First-principles data

When Ca4SnTe5 (space group I4/mmm) is calculated with DFT (PBEsol), the 193 nm refractive index is 1.348 and the imaginary part of the refractive index at 193 nm is 2.136.

When ordered ZrSe0.5S0.5 (space group Pc) is calculated with HSE03 (remark: doubtful), the 193 nm refractive index is 2.515 and the imaginary part of the refractive index at 193 nm is 1.836.

We ran HSE06 hybrid DFT on Lu4Te3S2O2 (space group C2) and found that its 193 nm refractive index is 2.279 and its imaginary part of the refractive index at 193 nm is 1.755.

We ran MS2 on D03 WTa3 and found that its 193 nm refractive index is 1.398.